Calculated properties

one Kr atom on free-standing monolayer h-BN with a six-atom hole (one ring) whose 6 rim atoms each carry one H | transition-state theory on r2SCAN+rVV10 (remark: not checked against measurements; rough, by a factor of ten or more; no tunnelling) | log10 of the number of permeation-barrier crossings per pore per second from feed gas at 1 bar and 25 °C -30.2 | log10(prefactor/s⁻¹) for single-pore barrier crossing from the gas (p = 1 bar, T = 25 °C) 5.6 | log10 of the number of permeation-barrier crossings per pore per second from feed gas at 1 bar and 400 °C -10.1 | log10(prefactor/s⁻¹) for single-pore barrier crossing from the gas (p = 1 bar, T = 400 °C) 5.8
a-InGaZnO (In:Ga:Zn = 2:1:2), O atom (bonded to 2 In, 1 Ga and 1 Zn at 1.98 to 2.28 Å), no defects, quench #4 | r2SCAN with semicore states (remark: such values missed their lab check; a learned potential made the glass) | C_Q(¹⁷O) 3.33 MHz
reaction of H2O2 with Ge(OH)3(NH2) in water to give NH3 and Ge(OH)3(OOH), 1 M undissociated species in pure water, implicit solvent only | ωB97M-V/C-PCM//B3LYP-D4 (remark: checked against only a few measurements) | G(products) − G(reactants) at 25 °C -6.0 kJ mol⁻¹
amorphous SiO2 with 4.1 OH per nm², N atom (in H8NSi3; bonded to 3 Si) of the adsorbed product of the step O-H* + SiH3(NSi2H6) → O-SiH2(NSi2H6)* + H2, coverage 0.69 per nm² | r2SCAN on r2SCAN+rVV10 geometries (remark: one small patch, and a learned potential made the glass; the surface is metastable, as it has a lower form; the product may have lower forms) | Q_Bader of N (ground state) -2.31 e | net Bader charge of the core-ionized nitrogen atom, core-hole charge included -1.72 e | ΔN_Bader of the adsorbate (core-hole state minus ground state, overestimates charge transfer) 0.10
silicon (100) surface in the 2×1 reconstruction with one hydrogen atom at each end of every dimer, etch step (*Si)2(*SiH)SiF + HF(g) + H2O(g) → (*Si)(*SiH)SiF2 + *SiH + H2O(g) (HF breaking the Si-Si back bond, with H2O as the proton's relay; biaxially strained by +2%), periodic slab with a lateral area of 1.23 nm² | HSE06-D3(BJ)//r2SCAN+rVV10 with a ωB97M-V cluster correction (remark: r2SCAN+rVV10 missed its lab check on barriers; a higher saddle may lie on the way; the saddle covers only part of the step) | energy barrier from the adsorbed reactants to the transition state 1.32 eV | barrier height relative to the separated reactants 0.47 eV | activation energy of the reverse reaction starting from the adsorbed products 1.79 eV
cubic BN, Si incorporated on the B sublattice, charge state -1 | r2SCAN meta-GGA (remark: such values missed their lab check, which had only other elements) | initial-state B 1s BE shift vs. the perfect crystal (avg. of 2 atoms, 5.0 Å from defect center) -0.90 eV
amorphous Al2O3 with 7.2 OH per nm², reaction Mo(cht)(CO)3 → Mo(cht)(CO)2* + CO (Mo(cht)(CO)3 = tricarbonyl(cycloheptatriene)molybdenum) at a full inhibitor layer of aniline (bound by aniline + OH* → C6H6N* + H2O; 4.5 per nm²), less one molecule per cell,, 1.11 nm² cell | rev-vdW-DF2//r2SCAN+rVV10 (remark: not checked against measurements; from a constrained structure, not a true saddle; one patch of a glass that a learned potential made; the slab has a lower form) | TS energy relative to separated reactants 4.34 eV | Ea from the adsorbed state 4.94 eV | ΔETS, inhibited minus uninhibited surface, each at its best site 3.91 eV
β-Si3N4, missing N atom next to C incorporated on the Si sublattice, charge 0, spin 1/2, on the N site with 3 Si at a mean 1.73 Å, about Cs symmetry, nucleus: Si with 3 N at 1.76 to 1.79 Å, 3.34 Å from the atom with the most spin | DD-PBE0 on HSE06 geometries (remark: the isotropic part lacks core polarization) | isotropic HFCC of ²⁹Si -20.1 MHz | anisotropic part b of the silicon-29 hyperfine interaction (where A∥ = a + 2b) -1.46 MHz
amorphous InGaZnO4 of low density (5.24 g/cm³), O atom (bonded to 1 In and 2 Zn at 1.86 to 2.11 Å), defect-free, quenched sample 3 | r2SCAN with semicore states (remark: such values missed their lab check; a learned potential made the glass) | C_Q(¹⁷O) 3.59 MHz
non-crystalline In-Zn oxide of metal composition In:Zn = 2:1, O atom (bonded to 2 In and 2 Zn; 3.77 Å from the defect) at interstitial H (charge -1; as a hydroxyl; nearest metals In at 2.3 Å, Zn at 2.3 Å, In at 2.4 Å, In at 2.5 Å and In at 2.9 Å) | LAK on r2SCAN geometries (remark: such values missed their lab check; a learned potential made the glass; it may ionize in a larger cell; metals trap two of the electrons, and in HSE06 such forms are almost never as stable as charge +1; includes a lasting rearrangement of the glass) | C_Q(¹⁷O) -2.51 MHz
gaseous Al(nBu)Cl2⁺, doublet, cation of: butyldichloroaluminium | ωB97X-D3(BJ) | zero-point energy 3.379 eV
Si–Si bond cleavage in the SiGe cluster model Si(GeH3)(SiH3)(OH)-SiH3 by OH⁻ in aqueous solution, plus 3 explicit H2O, etchant conc. 1 M, proceeding associatively | r2SCAN-D4/SMD//B3LYP-D4 (remark: this method missed its lab check) | complexation free energy at 25 °C (reactant complex minus separated reactants) -19.8 kJ mol⁻¹ | Gibbs free energy of the first transition state (Si-O bond formation) relative to the separated reactants at 25 °C 37.9 kJ mol⁻¹ | relative Gibbs energy of intermediate 1 (adduct, 25 °C, separated reactants = 0) 3.5 kJ mol⁻¹ | G_rel of the second TS (Si–Si bond rupture, 25 °C, zero at the isolated reactants) 33.5 kJ mol⁻¹ | Gibbs free energy of the second intermediate (bond cleaved, new group on the central atom) relative to the separated reactants at 25 °C 5.9 kJ mol⁻¹ | free energy of the third activated complex (H transfer) relative to the sum of the individual reactant free energies at 25 °C -3.1 kJ mol⁻¹
H3PO4-assisted hydrolysis of the Si–O bond in Si(CH3)2(OH)-OSi(OH)3 (a low-k organosilicate cluster model) in aqueous solution, plus 3 explicit H2O, etchant conc. 1 M, proceeding associatively | r2SCAN-D4/SMD//B3LYP-D4 (remark: this method missed its lab check) | overall free-energy barrier ΔG‡ (25 °C, largest climb from the reactants or any earlier minimum) 98.9 kJ mol⁻¹ | log₁₀(k_TST/s⁻¹) per bond (25 °C, [etchant] = 1 M) -4.5
bare (110) face of tungsten, reaction Mo(CO)6 → Mo(CO)5* + CO* at a full inhibitor layer of hexafluoroacetylacetone (enol) (bound by Hhfac → C5HO2F6* + ½ H2; 2.0 per nm²), 1.48 nm² surface unit cell, gas-phase pressure of 10 Pa | transition-state theory on rev-vdW-DF2//r2SCAN+rVV10 (remark: not checked against measurements; from a constrained structure, not a true saddle; the inhibitors move aside, over an unknown barrier; the product can fall back, so it assumes a further step that takes 1 s; the top may be a constrained point on the way into the layer; with estimated vibrations) | log10 of net reaction events per site per second at 150 °C, disregarding competing reactions -7.1 | log10 of net reaction events per site per second at 250 °C, disregarding competing reactions -8.7 | log10 of net reaction events per site per second at 350 °C, disregarding competing reactions -9.8
monoclinic (P21/c) ZrO2 with Gd on 12.5% of the cation sites, Si on 6.25% of the cation sites and compensating vacancies on 3.12% of the O sites, stress-free, one quasi-random Zr26Gd4Si2O62 cell | HSE06 hybrid DFT (remark: not checked against measurements) | average high-frequency dielectric constant ε∞ 4.27
MoHO2Cl* + H* → MoO2Cl* + H2* step on the (110) surface of Mo | r2SCAN+rVV10//rev-vdW-DF2 (remark: the same calculation in rev-vdW-DF2 missed its lab check) | ΔE‡ from the separately adsorbed reactants 1.34 eV
AlCl3 adsorbed at the Al-terminated γ-TiAl(110) surface | RPBE//rev-vdW-DF2 (remark: the same calculation in rev-vdW-DF2 missed its lab check on binding energies) | harmonic free energy of adsorption at 10 Pa and 200 °C 0.04 eV | harmonic free energy of adsorption at 10 Pa and 300 °C 0.28 eV | harmonic free energy of adsorption at 10 Pa and 400 °C 0.53 eV
boron–iridium neutral-atom pair in isolation, spin-polarized (unrestricted), lowest state found | scalar-relativistic ωB97M-V (remark: unlike r2SCAN's) | number of excess majority-spin electrons at a distance of 1.5 Å 0.00
vacuum-separated Hf0.5Zr0.5O2 (001) slab containing 6 cation planes and constructed from the antipolar orthorhombic structure (space group Pbca), indices for lattice parameters 10.0, 5.2 and 5.1 Å, cation planes alternately Hf and Zr, ε_biaxial = +1.5%, pristine surfaces | r2SCAN+rVV10 (remark: not checked against measurements) | tension-positive in-plane stress of the strain-matched bulk in the direction of the 5.32 Å cell edge 7.67 GPa | in-plane normal stress of the equally strained bulk transverse to the 5.32 Å lattice vector (positive in tension) 6.82 GPa | absolute value of the bulk shear stress τxy at the film's strain (x along the 5.32 Å lattice vector, z along the film normal) 0.01 GPa | surface stress along the 5.32 Å cell edge (tensile positive) 0.01 N/m | diagonal component of the surface stress tensor perpendicular to the 5.32 Å lattice vector (tension taken as positive) -3.10 N/m | absolute off-diagonal component of the surface stress tensor, with one axis along the 5.32 Å cell edge 0.02 N/m
the reaction SiH3SiH2* → SiH3* + SiH2* on Ru/Si-terminated CsCl-type RuSi(110) | harmonic transition-state theory on r2SCAN+rVV10//rev-vdW-DF2 (remark: the same calculation in rev-vdW-DF2 missed its lab check on barriers; a bond is so stretched that an adsorbate may be little more than its pieces) | 200 °C forward rate constant, log10(k/s⁻¹) 3.2 | 300 °C forward rate constant, log10(k/s⁻¹) 5.0 | 400 °C forward rate constant, log10(k/s⁻¹) 6.3
La-decorated O vacancy (2 adjacent Hf replaced with 2 La) in the vicinity of the a-HfO2-on-a-In3GaZn2O8 interface, 0.1 Å deep in a-HfO2, measured from interface 1 | HSE06 hybrid DFT (remark: one site in one model; this method missed its lab check) | ε(+2/0) − E_VBM, a-In3GaZn2O8 1.02 eV
gaseous Ti(SiCl3)I3 | ωB97X-D3(BJ) | net dipole moment 2.30 D
aqueous conversion of [Fe(OH)2(H2O)4]⁺ (distorted octahedral, sextet) to [Fe(OH)2(H2O)3]⁺ (trigonal bipyramidal, sextet), water gained or lost referenced to the liquid | LC-ωPBE-D3(BJ)/SMD//B3LYP-D4 with no outer waters (remark: not checked against measurements) | Gibbs energy change under standard-state conditions at 25 °C 0.6 kJ mol⁻¹
H_i near the a-Hf0.5Zr0.5O2/a-SiO2 interface, depth of 4.5 Å in amorphous Hf0.5Zr0.5O2 from interface 1, 1 O neighbor(s) in charge state +2, 1 Hf and 1 Zr neighbor(s) in charge state -2 | HISS (remark: one site in one model; the glass itself may hold the carrier; its depth differs with its charge; the same calculation in HSE06 missed its lab check) | ε(-1/-2) − E_VBM, a-Hf0.5Zr0.5O2 5.80 eV